Simulation summary

lithium metathiogermanate in Cc, No. 9 | a fit to the RPA's screening (on r2SCAN's bands) | inverse screening length μ: 1.21 Å⁻¹
SrAu2SiSe4 in C2221, No. 20 | a fit to the RPA's screening (on r2SCAN's bands) | inverse screening length μ: 1.23 Å⁻¹
Ca4OF6 in P42/nmc, No. 137 | a fit to the RPA's screening (on r2SCAN's bands) | inverse screening length μ: 1.44 Å⁻¹
Na2C2O4 in P21/c | a fit to the RPA's screening (on r2SCAN's bands) | inverse screening length μ: 1.41 Å⁻¹
LaAgO2 in R-3m, No. 166 | a fit to the RPA's screening (on r2SCAN's bands) | inverse screening length μ: 1.31 Å⁻¹
LaZnSbO in P4/nmm, No. 129 | a fit to the RPA's screening (on r2SCAN's bands) | inverse screening length μ: 1.27 Å⁻¹
CsAsTeO6 in P312 | a fit to the RPA's screening (on r2SCAN's bands) | inverse screening length μ: 1.33 Å⁻¹
ScInTe3 in C2/m | a fit to the RPA's screening (on r2SCAN's bands) | inverse screening length μ: 1.15 Å⁻¹
CdZn4Se5 in I-4, No. 82 | a fit to the RPA's screening (on r2SCAN's bands) | inverse screening length μ: 1.22 Å⁻¹
Ruddlesden-Popper Sr2TiO4 in I4/mmm | a fit to the RPA's screening (on r2SCAN's bands) | inverse screening length μ: 1.42 Å⁻¹
Pb2O3 in P21/c | a fit to the RPA's screening (on r2SCAN's bands) | inverse screening length μ: 1.30 Å⁻¹
chalcopyrite MgSiAs2 in I-42d | a fit to the RPA's screening (on r2SCAN's bands) | inverse screening length μ: 1.17 Å⁻¹
Ga2SbSe4 in P4/nnc, No. 126 | a fit to the RPA's screening (on r2SCAN's bands) | inverse screening length μ: 1.18 Å⁻¹
Cd3Nb6O11 in P-3m1, No. 164 | a fit to the RPA's screening (on r2SCAN's bands) | inverse screening length μ: 1.40 Å⁻¹
LaGaTe2 in P21/m, No. 11 | a fit to the RPA's screening (on r2SCAN's bands) | inverse screening length μ: 1.23 Å⁻¹
Na2ZrSe3 in C2/m | a fit to the RPA's screening (on r2SCAN's bands) | inverse screening length μ: 1.17 Å⁻¹